Ag1 Hg1 La4 Mg1 Sn1 (No. 47); LDA; computed band gap: 0.00 eV
F5 Rb2 Ti1 (No. 71), (100)-oriented surface, 10.0 Å slab; r2SCAN+D3(BJ) (remark: doubtful: the cells may differ in a second way, such as a distortion that only some of them made, so their differences needn't come from the stated change); computed band gap: 0.43 eV
Al4 Ir2 Rh1 Ti1 (No. 166), (11-20)-oriented surface, 10.7 Å slab; HISS (remark: not the ground state); computed band gap: 0.00 eV
Fe2 Pt3 (No. 43), (100)-oriented surface, 9.2 Å slab; HSEsol; computed band gap: 0.00 eV
Cl1 H1 Yb1 (No. 129); RS-DDH (remark: 4f levels left out); computed band gap: 5.62 eV
Ni2AuAgSn4 (C2/m), (010) surface, 6.1 Å film; r2SCAN+rVV10; computed band gap: 0.00 eV
zirconium diboride (ZrB2), (10-11) film, ca. 13 Å thick; vdW-DF3-opt1; computed band gap: 0.00 eV
Nb1 Ni1 P1 Zr1 (No. 11), (010)-oriented surface, 8.9 Å slab; HSE; computed band gap: 0.00 eV
Al1 Au2 (No. 62), (001)-oriented surface, 8.9 Å slab; MS-B86bl; computed band gap: 0.00 eV; vs measured: bulk Al1 Au2 (phase not stated): band gap = 0 eV (metallic, no gap)
S4 Te1 Zr1 (No. 10), sheet, 3-layer-thick film; EV93; computed band gap: 1.26 eV
Li1 Rb2 S4 V1 (No. 70), (010)-oriented surface, 6.5 Å slab; HSE; computed band gap: 2.82 eV
Fe4 Ni5 (No. 139), (100)-oriented surface, 7.5 Å slab; HISS; computed band gap: 0.00 eV
Ru2 W1 Zn1 (No. 225); HSE; computed band gap: 0.00 eV
Al12 Ti1 (No. 204), (001)-oriented surface, 11.4 Å slab; r²SCAN; computed band gap: 0.00 eV
Al3 As3 In1 P1 (No. 6); HSE; computed band gap: 1.93 eV
sodium hydrosulfide (NaHS) (No. 26); evGW0@r2SCAN; computed band gap: 6.00 eV
Nb5 Ru1 (No. 123), (110)-oriented surface, 9.1 Å slab; HSE; computed band gap: 0.00 eV
Au4 Ba3 In2 (No. 12); TM; computed band gap: 0.00 eV
Sn3AsTe2, (110) film, about 12 Å thick (on the ordered crystal's own axes), with Hf for the outermost Sn; HSE; computed band gap: 0.20 eV
InAl3Sb4 (Cm); HSE12; computed band gap: 1.78 eV
C2 Ca1 Rh1 Ru1 (No. 119); HSE; computed band gap: 0.00 eV
Cr1 V11 (No. 65), (010)-oriented surface, 6.3 Å slab; HSE; computed band gap: 0.00 eV
Ag1 Cd2 Cu3 Se8 Sn2 (No. 5); GGA-PBEsol; computed band gap: 0.00 eV
Al3 Co2 Cu1 (No. 123), (101)-oriented surface, 5.4 Å slab; HSE12s; computed band gap: 0.00 eV
In1 Sb1 Sn1 (No. 156), (11-20)-oriented surface, 4.3 Å slab; HSE (remark: doubtful); computed band gap: 0.27 eV
palladium monotelluride (PdTe) (No. 160), (11-20)-oriented surface, 11.0 Å slab; vdW-DF-cx; computed band gap: 0.00 eV; vs measured: bulk PdTe (NiAs type, P63/mmc): band gap = 0 eV (a metal, no gap)
NiSeS (R-3m), sheet, 2 layers; LDA; computed band gap: 0.00 eV
D011 nickel trialuminide, (001)-oriented surface, 7.2 Å slab; BEEF-vdW; computed band gap: 0.00 eV; vs measured: bulk NiAl3 (Pnma): band gap = 0 eV (metallic, no gap)
B1 Ca2 Rh6 (No. 225); r2SCAN+rVV10; computed band gap: 0.00 eV
Ba4SnGe3O12 (P1); LDA; computed band gap: 2.79 eV
Ir5 W4 Zn1 (No. 123), (110)-oriented surface, 7.8 Å slab; HSE; computed band gap: 0.00 eV
Ba1 F12 V2 (No. 1); r2SCAN+D3(BJ); computed band gap: 3.50 eV